Simulation summary

LaAg2Al2 (space group P4/nmm), neutral missing Al atom (5-fold site), calculated in a cell of 40 atoms by GGA-PBEsol -> density of states within about 0.4 eV of the Fermi energy 0.629 states/eV per atom
TiVMoCo (space group P4mm) by r²SCAN+rVV10 -> density of states within about 0.4 eV of the Fermi energy 0.918 states/eV per atom
La3Ir2 (space group R-3) by optB88-vdW -> density of states within about 0.4 eV of the Fermi energy 0.816 states/eV per atom
Ca3In4Ge2 (space group P31m) by r²SCAN+rVV10 -> density of states within about 0.4 eV of the Fermi energy 0.339 states/eV per atom
Ti2WTa2C5 (space group R3m), neutral C interstitial, 40-atom cell by r²SCAN+SOC -> density of states within about 0.4 eV of the Fermi energy 0.240 states/eV per atom
Y2Ir3Ga (space group R-3m), neutral Y-on-Ga antisite defect, calculated in a cell of 48 atoms by optB88-vdW -> density of states within about 0.4 eV of the Fermi energy 0.596 states/eV per atom
Ca2MgRuO6 (space group C2/m), Li substituting for Mg, 1 in 4 by HSE -> density of states within about 0.4 eV of the Fermi energy 0.115 states/eV per atom, spin polarisation in the vicinity of the Fermi level 97.50 %, cell spin magnetic moment 7 μ_B, maximum local spin moment 1.160 μ_B
Hf2Pt9Ga (space group P4/mmm), neutral Pt-on-Hf antisite defect, calculated in a cell of 24 atoms by HISS -> density of states within about 0.4 eV of the Fermi energy 0.506 states/eV per atom
Ni3Cu3Al2 (space group P3m1), Pd substituting for Ni (next to 12 Ni), 16.7% Pd by WC -> density of states within about 0.4 eV of the Fermi energy 0.797 states/eV per atom, spin polarisation in the vicinity of the Fermi level -26.08 %, cell spin magnetic moment 1.827 μ_B, maximum local spin moment 0.612 μ_B
Ba2AgCu (space group Pmc21) by BEEF-vdW -> density of states within about 0.4 eV of the Fermi energy 0.712 states/eV per atom
Nb3Se4 (space group P63/m), Pd substitutional on Nb, 1 out of 12 by r²SCAN -> density of states within about 0.4 eV of the Fermi energy 0.369 states/eV per atom
La5Ir2Sn (space group Fmmm), Al substitutional on Sn, 1 out of 4 by GGA-PBEsol -> density of states within about 0.4 eV of the Fermi energy 0.954 states/eV per atom
Ti6Pb2O (space group P-3m1), Bi substituting for Pb, 1 in 6 by r²SCAN -> density of states within about 0.4 eV of the Fermi energy 0.938 states/eV per atom
Mg2IrAl3 (space group P63/mmc), neutral Ir-on-Al antisite defect, calculated in a cell of 36 atoms by HSEsol -> density of states within about 0.4 eV of the Fermi energy 0.332 states/eV per atom
Pt9AlSn2 (space group P4/mmm), Zn substitutional on Pt (site 3 of 4), 1 out of 36 by HSE -> density of states within about 0.4 eV of the Fermi energy 0.260 states/eV per atom
Mg3Y2Cu (space group R-3m), Co substitutional on Cu, 1 out of 4 by WC -> density of states within about 0.4 eV of the Fermi energy 0.981 states/eV per atom
NiZnGa (space group P42/mmc) by GGA-PBEsol -> density of states within about 0.4 eV of the Fermi energy 0.371 states/eV per atom
YbGa2Al2 (space group I4/mmm), neutral Al-on-Yb antisite, 25-atom cell by r²SCAN+SOC -> density of states within about 0.4 eV of the Fermi energy 1.431 states/eV per atom
Sc6PtSe2 (space group P-62m) by LDA -> density of states within about 0.4 eV of the Fermi energy 1.062 states/eV per atom
ZrMn6GaGe5 (space group P-6m2) by BEEF-vdW -> density of states within about 0.4 eV of the Fermi energy 0.574 states/eV per atom, spin polarisation in the vicinity of the Fermi level 16.41 %, maximum local spin moment 2.129 μ_B
Ba4LaSn3O12 (space group Im-3m) by optPBE-vdW -> density of states within about 0.4 eV of the Fermi energy 0.619 states/eV per atom
RhCu7 (space group Fm-3m), neutral Cu-on-Rh antisite defect, calculated in a cell of 32 atoms by GGA-PBEsol -> density of states within about 0.4 eV of the Fermi energy 0.406 states/eV per atom
Ta4PdIr11 (space group Ama2), pair in the far arrangement by mBEEF -> density of states within about 0.4 eV of the Fermi energy 0.386 states/eV per atom
La5Sn3O (space group P63/mcm), Si substituting for Sn, 1 in 12 by GGA-PBEsol -> density of states within about 0.4 eV of the Fermi energy 0.705 states/eV per atom